Q: What does r²SCAN give for tetragonal potassium uranate (space group I4/mmm, tetragonal)?
A: The calculated least direct gap is 2.30 eV.

Task: estimate the r2SCAN+rVV10 result for K4SCl2 (space group R-3m).
Answer: volume 35.9 Å³ per atom

Task: estimate the r²SCAN result for SrPt3As (space group P4mm).
Answer: energy of formation -0.78 eV per atom

Q: What does HSE give for wurtzite zinc oxide?
A: The calculated least direct gap is 2.51 eV, the density is 5.66 g/cm³ and the energy above competing phases is -961 meV/atom.
Measurements on it find a band gap of 3.35 eV (hexagonal) and a density of 5.7 g/cm³ (wurtzite, 300 K).